First-principles data

an N vacancy near the interface of Si3N4 on the polar faces of GaN, 3.7 Å into the amorphous Si3N4 from interface 2, the N face, (000-1), of GaN against Si3N4, at a site bonded to 3 Si | DFT-HSE06 (remark: one site in one model; includes a wider rearrangement of the stack; the carrier is trapped on other atoms nearby; not converged with the cell's size; this method missed its lab check) | ε(0/-1) − E$_{VBM}$, a-Si$_{3}$N$_{4}$: 1.30 eV | trap depth below the conduction band of amorphous Si$_{3}$N$_{4}$, 0/-1 transition: 3.14 eV
Si dangling bond (backed by two N and one O) with Al in place of the Si near the interface of SiO2 on Si3N4, 0.7 Å into the a-Si$_{3}$N$_{4}$ from interface 2 | DFT-HSE06 (remark: one site in one model; one charge is only metastable; the glass itself may hold the carrier; this method missed its lab check) | ε(-1/-2) − E$_{VBM}$, a-Si$_{3}$N$_{4}$: 4.59 eV
near-interface V_Al, Si$_{3}$N$_{4}$ on the polar faces of Al$_{0.25}$Ga$_{0.75}$N, site 5.8 Å inside Al$_{0.25}$Ga$_{0.75}$N from interface 1, where the metal face (0001) of Al$_{0.25}$Ga$_{0.75}$N meets Si$_{3}$N$_{4}$, with 4 N nearest neighbours | DFT-HSE06 (remark: one site in one model; a metastable level; the defect moves or rebonds away from this site; this method missed its lab check) | ε(+2/+1) − E$_{VBM}$, a-Si$_{3}$N$_{4}$: 0.20 eV | trap depth below the conduction band of amorphous Si$_{3}$N$_{4}$, +2/+1 transition: 4.24 eV | ε(+1/0) − E$_{VBM}$, Al$_{0.25}$Ga$_{0.75}$N: 1.05 eV | E$_{c}$ − E(+1/0), Al$_{0.25}$Ga$_{0.75}$N: 2.67 eV | ε(+1/0) − E$_{VBM}$, a-Si$_{3}$N$_{4}$: 0.22 eV | trap depth below the conduction band of amorphous Si$_{3}$N$_{4}$, +1/0 transition: 4.22 eV